Ni-Bi-In compound Ni5Bi3In4 [#156]
functional: PET-OMat-S (machine-learned potential)
modulus of rigidity (Hill average): 15.43 GPa
E_Hill: 42.89 GPa
elastic stiffness c11: 99.57 GPa
elastic stiffness c12: 69.75 GPa
elastic stiffness c13: 47.14 GPa
elastic stiffness c33: 74.41 GPa

copper chromium gallium oxide Cu2CrGaO4 [#164], spin-parallel state
functional: DFT-r2SCAN
volume: 11.0 Å³ per atom

strontium palladium tin phosphide SrPd2SnP [#107], (001) in-plane biaxial strain of +1.2%
functional: DFT-PBEsol
volume: 20.3 Å³ per atom

MgCdS2 [P4/mmm]
functional: DFT-r2SCAN
modulus of rigidity (Hill average): 45.55 GPa
E_Hill: 115.2 GPa
elastic stiffness c11: 143.3 GPa
elastic stiffness c12: 50.07 GPa
elastic stiffness c13: 51.44 GPa

L12 FeNi3
functional: PBEsol+DMFT
largest persistent d-electron local moment in the paramagnet: 2.565 Bohr magnetons
largest equal-time local magnetic moment of any d shell: 2.775 Bohr magnetons

C9H7N3 [P-1]
functional: DFT-r2SCAN
electron effective mass: 1.72 m_0

V2HfSiC4 [#156]
functional: r2SCAN-L
density of states within about 0.2 eV of the Fermi energy: 0.647 states/eV per atom

indium cobalt iodide InCoI3 [#12]
functional: rev-vdW-DF2
volume: 36.8 Å³ per atom

Hf4C2GeZn [#187]
functional: DFT-r2SCAN
ΔHf: -0.78 eV atom⁻¹

AlHf7C2N2 [#25], at 4 gigapascals
functional: PET-OMat-S (machine-learned potential)
volume: 15.1 Å³ per atom

Ba2LuRuO6 [P4/mmm]
functional: SevenNet-l3i5 (machine-learned potential)
lowest optical-branch frequency at the BZ center (negative for an imaginary mode): -320.1 cm-1

BaZrSnO5 [C2/c]
functional: DFT-r2SCAN
average Sn-site bond length (4 nearest neighbors): 1.960 Å

barium tin titanium oxide Ba2SnTiO6 [#225]
functional: DFT-r2SCAN
volume: 13.4 Å³ per atom

Re2Nb2S7Te [#6], uniaxial ε_[010] = +1.5%, ε⊥ = 0
functional: HLE17
remark: doubtful: the gap is so narrow that the bands may be inverted
electron effective mass: 4.05 m_0

RuMo2SiN2 [P4mm]
functional: r2SCAN+rVV10
density of states within about 0.2 eV of the Fermi energy: 0.766 states/eV per atom

palladium platinum silver oxide PdPt2AgO6 [#65]
functional: SOGGA
density of states within about 0.2 eV of the Fermi energy: 0.365 states/eV per atom

SiGeS4 [#1]
functional: DFT-HSE06
volume: 23.5 Å³ per atom

hafnium tantalum ruthenium oxide HfTaRu2O8 [#12]
functional: DFT-r2SCAN
average Ru-site bond length (6 nearest neighbors): 2.018 Å

lithium samarium silver phosphide LiSmAg2P2 [#164]
functional: DFT-PBEsol
magnetic moment per atom: 0.88 μ_B/atom

titanium niobium nitride TiNb4N5 [#12], at 3 gigapascals
functional: DFT-r2SCAN
volume: 10.4 Å³ per atom

CdPb4S3Se2 [#107]
functional: DFT-HSE06
calculated band gap: 0.78 eV

Pb2CGe [#160], uniaxial ε_[0001] = +1.5%, ε⊥ = 0
functional: DFT-r2SCAN
density of states within about 0.2 eV of the Fermi energy: 0.240 states/eV per atom
mean Fermi speed: 5.761 10⁵ m/s
E_strained − E_unstrained: 1.761 meV atom⁻¹
tension-positive uniaxial stress: 1.602 GPa

Cs2PtTeO6 [P-3m1]
functional: PET-OMAD-S (machine-learned potential)
elastic stiffness c44: 3.70 GPa
Poisson's ratio (Hill): 0.308

Fe-Co-Ag-Ga compound FeCo4AgGa2 [#123]
functional: DFT-PBEsol
volume: 11.8 Å³ per atom